PdTi8Ge4Te8 (R-3m) by r2SCAN meta-GGA -> G-modulus 31 GPa, E 79 GPa
rhombohedral BBrN2Sr2 (#166) by r2SCAN meta-GGA -> G-modulus 17 GPa, E 47 GPa
orthorhombic Co3FeMn4 (#71) by r2SCAN meta-GGA -> G-modulus 94 GPa, E 233 GPa
trigonal CaNi7O14 (#147) by r2SCAN+U+rVV10 -> G-modulus 44 GPa, E 111 GPa
orthorhombic As4Co2Fe39Si12W (#35) by r2SCAN meta-GGA -> G-modulus 47 GPa, E 128 GPa
monoclinic Ge2RhTm2 (#12) by r2SCAN meta-GGA -> G-modulus 59 GPa, E 149 GPa
MgNi2O4 (Pmma) by r2SCAN+U -> G-modulus 93 GPa, E 232 GPa
orthorhombic Cs3Sb4 (#63) by r2SCAN meta-GGA -> G-modulus 5 GPa, E 12 GPa
monoclinic CuMnS2 (#8) by r2SCAN meta-GGA -> G-modulus 34 GPa, E 89 GPa
monoclinic Mn3O8Pb2 (#12) by r2SCAN+U -> G-modulus 35 GPa, E 88 GPa
cubic BeSc2Se4 (#227) by r2SCAN meta-GGA -> G-modulus 39 GPa, E 100 GPa
tetragonal CuHf3In2Pt2Sb (#119) by r2SCAN meta-GGA -> G-modulus 68 GPa, E 175 GPa
KGe3P3 (Pbam) by r2SCAN+rVV10 -> G-modulus 21 GPa, E 51 GPa
trigonal Ni5Pt3 (#156) by r2SCAN meta-GGA -> G-modulus 90 GPa, E 237 GPa
rhombohedral LiNi16Si24Te8 (#166) by r2SCAN meta-GGA -> G-modulus 27 GPa, E 68 GPa
Hg5Cd5Te2Se2S6 (I-4) by r2SCAN+rVV10 -> G-modulus 14 GPa, E 39 GPa